Si(100)-(2×1), with one OH and one H on each dimer, and every OH on the same side of the row, reaction O-H* + HfCp(NMe2)3 → O-Hf(NMe2)3* + CpH (HfCp(NMe2)3 = (cyclopentadienyl)tris(dimethylamido)hafnium), 1.18 nm² cell by r2SCAN+rVV10 => length of the new Hf-O bond in the product 1.94 Å
bare NiSi(010), in the setting Pnma, whose b is the shortest axis versus methylated amorphous SiO2 (a model of SiOCH), with 2.8 Si-CH3 and 1.4 OH per nm², initial uptake of bis(ethylcyclopentadienyl)ruthenium with no inhibitor, precursor at 10 Pa by transition-state theory on rev-vdW-DF2//r2SCAN+rVV10 (no better than guessing on published processes) (remark: this method missed its lab check on sticking probabilities; first steps on ideal surfaces, not a film's selectivity; one patch of a glass that a learned potential made; the limits are for a further step that takes 1 s or no time; the slab has a lower form; the slab may have a lower form; this approach missed its lab check on selectivity; uptake on NiSi(010) may be too high; uptake on SiOCH may be too high) => lower limit of log10 of the uptake rate on NiSi(010) over that on SiOCH (150 °C) 19.1, upper limit of log10 of the uptake rate on NiSi(010) over that on SiOCH (150 °C) 22.0
distorted cubic TaN(100), bare, HfCl4 adsorbed on a full inhibitor layer of aniline (bound by aniline → C6H6N* + ½ H2; 3.9 per nm²), less one molecule per cell,, 1.54 nm² cell, gas at 10 Pa by transition-state theory on rev-vdW-DF2//r2SCAN+rVV10 (remark: not checked against measurements; its electronic state is in doubt; the ideal slab's distortion is peculiar to this cell; with estimated vibrations) => log10 of the equilibrium fractional coverage by the intact molecule, ignoring reactions (250 °C) 0.0
a-Si3N4 surface at coverages of 4.3 nm⁻² for F and 4.3 nm⁻² for NH, reaction F* + Hf(OtBu)4 → OtBu* + HfF(OtBu)3 (Hf(OtBu)4 = tetrakis(tert-butoxo)hafnium), 1.16 nm² cell by r2SCAN+rVV10 (remark: crowded by its periodic images; one patch of a glass that a learned potential made; the slab has a lower form) => Bader charge of the reacting Si atom at the transition state 3.19 e, Bader charge of the reacting F atom at the transition state -0.87 e, Bader charge of the reacting Hf atom at the transition state 2.67 e, Bader charge of the reacting O atom at the transition state -1.26 e
amorphous Al2O3 with 7.2 OH per nm², carrying the product of O-H* + Ru(acac)2(CO)2 → O-Ru(acac)(CO)2* + Hacac, reaction Ru(acac)(CO)2* + H2 → RuH(CO)2* + Hacac, 2.22 nm² cell, gas at 10 Pa by transition-state theory on optB88-vdW//r2SCAN+rVV10 (remark: not checked against measurements; one patch of a glass that a learned potential made; the slab has a lower form) => Arrhenius activation energy of the reaction from the adsorbed state (250 °C) 0.92 eV, log10 of the rate constant of the reaction from the adsorbed state in s⁻¹ (250 °C) 3.9, log10 of the reverse rate constant in s⁻¹ (250 °C) 6.2, Arrhenius activation energy of desorption of the gaseous product (250 °C) 0.95 eV, log10 of the rate constant of desorption of the gaseous product in s⁻¹ (250 °C) 9.3, log10 of the reaction probability per collision (250 °C) -6.7
TiN(111) surface with 1 ML of NH at the lattice positions of the next N layer, reaction N-H* + MoOCl4 → N-MoOCl3* + HCl, 0.93 nm² cell by rev-vdW-DF2//r2SCAN+rVV10 (remark: not checked against measurements; the path was followed in a higher electronic state) => reaction energy (from the separated reactants to the adsorbed products) -0.95 eV, desorption energy of the gaseous product 0.41 eV
bare RuO2(110), reaction Hf(NMe2)4 → C8H23HfN4* + H* (by C-H scission; Hf(NMe2)4 = tetrakis(dimethylamido)hafnium), 1.18 nm² cell, gas at 10 Pa by transition-state theory on optB88-vdW//r2SCAN+rVV10 (remark: r2SCAN+rVV10 missed its lab check on sticking probabilities; its electronic state is in doubt; r2SCAN+rVV10's magnetism here may be an artefact; with estimated vibrations) => log10 of the rate constant of the reaction from the adsorbed state in s⁻¹ (250 °C) 12.3
bare W(110), MoO2Cl2 adsorbed on a full inhibitor layer of aniline (bound by aniline → C6H6N* + ½ H2; 2.7 per nm²), less one molecule per cell,, 1.48 nm² cell by r2SCAN+rVV10 => shortest distance from the molecule's Mo to the surface's W 2.54 Å, shortest distance from the molecule's O to the surface's W 2.04 Å, height of the precursor's Mo above the undisturbed layer's top heavy atom -0.3 Å, net Bader charge of the adsorbed molecule -2.16 e
clean molybdenum (110) surface, reaction MoO2Br2 → MoO2Br* + Br* at a full inhibitor layer of acetylacetone (enol) (bound by Hacac → C5H7O2* + ½ H2; 3.3 per nm²), 1.54 nm² cell by r2SCAN+rVV10 (remark: not checked against measurements; from a constrained structure, not a true saddle; the inhibitors move aside, over an unknown barrier; the top may be a constrained point on the way into the layer) => transition-state energy (relative to the separated reactants) 1.00 eV
amorphous MoO3 with 4.1 OH per nm² (a model of molybdenum's native oxide), carrying the product of O-H* + Ru(tmm)(CO)3 → O-Ru(CO)3(tmm·H)*, reaction Ru(CO)3(tmm·H)* + H2 → RuH(CO)3(tmm·H)* + H* (with that H on an atom that held the fragment), 1.46 nm² cell, gas at 10 Pa by transition-state theory on HSE06-D3(BJ)//r2SCAN+rVV10 (remark: not checked against measurements; a lower path may exist; its electronic state is in doubt; one patch of a glass that a learned potential made; the path was followed in a higher electronic state; with estimated vibrations) => log10 of the rate constant of the reaction from the adsorbed state in s⁻¹ (250 °C) -7.0
amorphous HfO2 with 6.7×10¹⁴ OH/cm², reaction HfCl4 → HfCl3* + Cl* at a full inhibitor layer of benzoic acid (bound by PhCOOH + OH* → C7H5O2* + H2O; 5.0 per nm²), 1.19 nm² cell, gas at 10 Pa by transition-state theory on rev-vdW-DF2//r2SCAN+rVV10 (remark: not checked against measurements; a higher saddle may lie on the way; one patch of a glass that a learned potential made; with estimated vibrations) => Arrhenius activation energy of the reaction from the adsorbed state (250 °C) 2.94 eV, log10 of the rate constant of the reaction from the adsorbed state in s⁻¹ (250 °C) -17.4, log10 of the reverse rate constant in s⁻¹ (250 °C) 10.5, log10 of the forward rate per site in s⁻¹, ignoring the reverse reaction (250 °C) -27.2
clean tungsten-terminated WC(0001), reaction [C6H5N]H* + HfCl4 → [C6H5N]HfCl3* + HCl at a full inhibitor layer of aniline (bound by aniline → C6H6N* + ½ H2; 3.4 per nm²), 0.88 nm² cell, gas at 10 Pa by transition-state theory on r2SCAN+rVV10 (remark: not checked against measurements; from a constrained structure, not a true saddle; the layer has a lower form; the products lie above the transition state; with estimated vibrations) => log10 of the net rate per site in s⁻¹, ignoring competing reactions (150 °C) -6.4, log10 of the net rate per site in s⁻¹, ignoring competing reactions (250 °C) -4.9, log10 of the net rate per site in s⁻¹, ignoring competing reactions (350 °C) -4.0